{"formula": "K2NaI3", "sg": "Immm", "xc": "r2SCAN+rVV10", "mean Bader atomic volume of potassium [Å^3]": 22.3, "mean Bader atomic volume of sodium [Å^3]": 11.0, "mean Bader atomic volume of iodine [Å^3]": 60.6}
{"formula": "Br6 S2 Sn5", "sg": "No. 12", "xc": "r2SCAN+rVV10", "mean Bader atomic volume of tin [Å^3]": 24.0, "mean Bader atomic volume of sulfur [Å^3]": 25.3, "mean Bader atomic volume of bromine [Å^3]": 35.7}
{"formula": "Ag1 F6 Fr2 Ir1", "sg": "No. 225", "xc": "r2SCAN", "mean Bader atomic volume of francium [Å^3]": 34.3, "mean Bader atomic volume of silver [Å^3]": 18.7, "mean Bader atomic volume of iridium [Å^3]": 13.7, "mean Bader atomic volume of fluorine [Å^3]": 13.4}
{"formula": "Cs2 F1 O3 P1", "sg": "No. 62", "xc": "r2SCAN", "mean Bader atomic volume of cesium [Å^3]": 35.4, "mean Bader atomic volume of phosphorus [Å^3]": 3.0, "mean Bader atomic volume of oxygen [Å^3]": 18.5, "mean Bader atomic volume of fluorine [Å^3]": 17.3}